| Crystal | Symmetry | Method | Result | experimental value |
|---|---|---|---|---|
| Cs3PSe4 | #62 | r2SCAN+rVV10 | calculated density 4.23 g/cm3; ΔE vs. competing phases -46 meV/atom; cohesive energy per atom 3.19 eV/atom | - |
| Pd-Sn compound PdSn | #221 | GGA-PBE | calculated density 9.77 g/cm3; ΔE vs. competing phases 163 meV/atom; cohesive energy per atom 3.80 eV/atom; total DOS at the Fermi energy 0.47 per eV per atom | - |
| sodium zinc aluminum arsenide NaZnAl3As4 | #186 | r²SCAN | calculated density 4.00 g/cm3; ΔE vs. competing phases 111 meV/atom; cohesive energy per atom 3.25 eV/atom | - |
| InTeBr | #58 | r2SCAN+rVV10 | calculated density 5.21 g/cm3; ΔE vs. competing phases -13 meV/atom; cohesive energy per atom 2.90 eV/atom | - |
| cesium lead oxide Cs2Pb2O3 | #160 | r2SCAN+rVV10 | calculated density 6.17 g/cm3; ΔE vs. competing phases 50 meV/atom; cohesive energy per atom 3.71 eV/atom | - |
| lead tin telluride PbSn3Te4 | #221 | r²SCAN | calculated density 6.75 g/cm3; ΔE vs. competing phases 8 meV/atom; cohesive energy per atom 3.03 eV/atom | - |
| palladium arsenide Pd2As | #225 | r²SCAN | calculated density 9.43 g/cm3; ΔE vs. competing phases 50 meV/atom; cohesive energy per atom 4.01 eV/atom; total DOS at the Fermi energy 0.63 per eV per atom | Pd2As (α): density 10.54 g/cm³ (X-ray density) |
| Sr2GaNbO6 | C2/m | r2SCAN+rVV10 | calculated density 5.92 g/cm3; ΔE vs. competing phases -46 meV/atom; cohesive energy per atom 6.13 eV/atom | - |
| potassium manganese gold arsenide KMn2AuAs2 | #107 | r2SCAN+rVV10 | calculated density 5.74 g/cm3; ΔE vs. competing phases 32 meV/atom; cohesive energy per atom 3.46 eV/atom | - |
| thallium calcium oxide Tl2CaO2 | #164 | r²SCAN | calculated density 8.16 g/cm3; ΔE vs. competing phases -20 meV/atom; cohesive energy per atom 4.09 eV/atom | - |
| lutetium thorium phosphide LuThP2 | #123 | r²SCAN | calculated density 8.28 g/cm3; cohesive energy per atom 5.98 eV/atom; total DOS at the Fermi energy 0.322 per eV per atom | - |
| TaSeS | #160 | LDA | calculated density 8.34 g/cm3; total DOS at the Fermi energy 0.85 per eV per atom | - |
| lithium lutetium magnesium nitride LiLuMgN2 | #10 | r²SCAN | calculated density 6.75 g/cm3; ΔE vs. competing phases 70 meV/atom; cohesive energy per atom 4.66 eV/atom | - |
| Ba3GeO | #221 | r²SCAN | calculated density 5.35 g/cm3; ΔE vs. competing phases 37 meV/atom; cohesive energy per atom 4.05 eV/atom; total DOS at the Fermi energy 0.02 per eV per atom | - |
| CaCd(SeCN)4 | I-4 | r²SCAN | calculated density 3.02 g/cm3; ΔE vs. competing phases 332 meV/atom; cohesive energy per atom 4.60 eV/atom | - |
| LiCa2CuSb4 | P-4m2 | r2SCAN+rVV10 | calculated density 5.49 g/cm3; ΔE vs. competing phases 64 meV/atom; total DOS at the Fermi energy 0.44 per eV per atom | - |